Experimentally, ZrO2 (P42/nmc) has a band gap of 5.8 eV (tetragonal). We ran GW (G0W0 from PBE) on zirconium(IV) oxide (ZrO$_{2}$) [P4$_{2}$/nmc] and found that its theoretical band gap is 5.52 eV. We ran r²SCAN+D3(BJ)-ATM on In4NPAs2 [P1] (P1 order with 50% unlike pairs) and found that its theoretical band gap is 0.00 eV.